When HfO4Th in C2/c is calculated with HSE06, the computed energy band gap is 6.44 eV.

When Al3CdN5Si in P2_1 is calculated with HSE06, the computed energy band gap is 3.99 eV.

We ran r2SCAN+rVV10 on Ag3Se4V in Pmn2_1 and found that its computed energy band gap is 0.52 eV.

When lithium dihydrogen arsenate (LiH2AsO4) in Pna2_1 is calculated with HSE06, the computed energy band gap is 6.34 eV.